Computed values

r²SCAN+rVV10 predicts that a full inhibitor layer of pivalic acid (bound by tBuCOOH → C5H9O* + O* + ½ H2) on clean (110) facet of Mo (1.54 nm² cell, 2.6 molecules per nm²) (remark: the first product reacted further) has a largest opening diameter after removal of the most weakly bound molecule of 4.5 Å, a surface coverage θ from the molecules' van der Waals radii of 0.90, a maximum pinhole diameter of 1.4 Å and an average elevation of the molecules' outermost atoms above the surface of 5.0 Å.
r²SCAN+rVV10 gives a full inhibitor layer of pyrrole (bound by pyrrole → C4H4N* + ½ H2) on pristine (100) surface of TiN (1.78 nm² cell, 3.9 molecules per nm²) a largest opening diameter after removal of the most weakly bound molecule of 3.9 Å, a surface coverage θ from the molecules' van der Waals radii of 0.86, a maximum pinhole diameter of 1.8 Å and an average elevation of the molecules' outermost atoms above the surface of 4.4 Å.
r²SCAN+rVV10 gives a full inhibitor layer of HCOOH (bound by HCOOH + OH* → CHO2* + H2O) on methylated amorphous SiO2 (a model of SiOCH), with 2.8 Si-CH3 and 1.4 OH per nm² (1.45 nm² cell, 1.4 molecules per nm²) (remark: another form might fill its gaps; one patch of a glass that a learned potential made; the full layer is unfavourable at 200 °C and 100 Pa; the slab may have a lower form) a largest opening diameter after removal of the most weakly bound molecule of 12.3 Å, a surface coverage θ from the molecules' van der Waals radii of 0.18, a maximum pinhole diameter of 9.2 Å and an average elevation of the molecules' outermost atoms above the surface of 1.1 Å.